{"compound": "antipolar o-HfO₂ (Pbca) with 3.12% of cation sites occupied by Y and 3.12% by P", "system": "stress-free, Hf₃₀YPO₆₄ SQS supercell, one configuration", "method": "HSE06 on r2SCAN+rVV10 geometries", "remark": "not checked against measurements", "calculated Eg (counting any defect levels) [eV]": 5.7}
{"compound": "Al,Y-codoped polar orthorhombic (Pca2_1) HfO₂ with Al on 3.12% and Y on 3.12% of the cation sites and compensating vacancies on 1.56% of the O sites", "system": "stress-free, Hf₃₀AlYO₆₃ SQS supercell, one configuration", "method": "DFT-HSE06", "remark": "not checked against measurements", "calculated Eg (counting any defect levels) [eV]": 5.5}